DFT results

Ni(EtCp)2 adsorbed on Ni/Si-terminated NiSi(111) precovered with 2.6 N(CH3)2 per nm², slab cell with a surface area of 1.54 nm² by rev-vdW-DF2 -> shortest C–Si bond length between adsorbate and surface 1.96 angstrom, longest C-C bond length in the adsorbate 1.55 angstrom, max. Ni-C bond length (adsorbate) 2.17 angstrom
Ru2Al3 in I4/mmm, Cu migration by the vacancy mechanism, on Al's site, paired with a vacancy of Al by r²SCAN (remark: not checked against measurements; an upper bound; activation energies built on it missed their lab check) -> in-plane migration barrier, (001) plane 0.91 eV, upper bound on the 3D migration barrier 2.61 eV, maximum saddle-point energy of the dopant-moving jumps, with the lowest dopant–vacancy pair as zero 0.40 eV